Formula	Theory	Remark	log10 of the thermal desorption rate constant k_des in s⁻¹ at 200 °C	log10 of the thermal desorption rate constant k_des in s⁻¹ at 300 °C	log10 of the thermal desorption rate constant k_des in s⁻¹ at 400 °C
CH3CH2CH2CH3 on Al-terminated Ni2Al3(10-11)	detailed balance with unit sticking on r2SCAN+rVV10//rev-vdW-DF2	the same calculation in rev-vdW-DF2 missed its lab check on binding energies	11.4	12.0	12.4